Calculated properties

Task: estimate the r²SCAN on HSE06 geometries result for Ge on Y's site next to interstitial O in cubic Y2O3 [Ia-3] (charge 0, spin 1/2, on the Y site with 6 O at a mean 2.28 Å, about C1 symmetry, nucleus: Y with 7 O at 2.17 to 3.03 Å, 2.17 Å from the atom with the most spin) (remark: this charge is never the stable one; the isotropic part lacks core polarization).
Answer: isotropic ⁸⁹Y hyperfine coupling a 3.68 MHz and axial ⁸⁹Y hyperfine coupling b (A∥ = a + 2b) -0.33 MHz